First-principles data

| Compound | Space group | Case | Theory | Remark | Result |
|---|---|---|---|---|---|
| V4C2PS | P-6m2 | (11-20) surface, 4.6 Å film | HSE06 | - | calculated electronic band gap 0.00 eV |
| TiMn2O6 | P-31m | (10-10) surface, 4.1 Å film | r2SCAN | not the ground state | mean nearest-neighbor separation 1.820 Å; film thickness (nucleus to nucleus) 2.837 Å; minimum atomic pair distance r_min 1.800 Å |
| ZrTa5Mo6 | C2/m | neutral Ta-on-Mo antisite (14-fold site), 24-atom cell | HSE06 | - | density of states within about 0.4 eV of the Fermi energy 0.785 states/eV per atom |
| Ga2InAl5Sb4As4 | P1 | - | PBEsol+D3(BJ) | doubtful: it includes the strain energy of another functional's geometry | E_form 0.02 eV atom⁻¹ |